{"compound": "Mo2IrRh intermetallic", "space_group": "P4/mmm, No. 123", "method": "DFT-r2SCAN", "formation energy [eV per atom]": -0.26}